{"formula": "HfVCN", "sg": "R3m", "xc": "r2SCAN+rVV10", "remark": "doubtful: it includes the strain energy of another functional's geometry", "heat of formation [eV atom⁻¹]": -1.25}
{"formula": "Ag₃ClBr₂", "sg": "P6̄m2", "xc": "PBEsol", "remark": "doubtful", "density [g/cm³]": 6.429}
{"formula": "Cd₂HgSe₃", "sg": "I4̄m2", "xc": "PET-OMAD-S (machine-learned potential)", "heat of formation [eV atom⁻¹]": -0.44}
{"formula": "ordered Mg₀.₅Zn₀.₅S₀.₅Se₀.₅", "sg": "P3m1", "case": "-1.5% biaxial strain in the (0001) plane", "xc": "PBE", "out-of-plane strain ε⊥ for the (0001) orientation [%]": 1.027}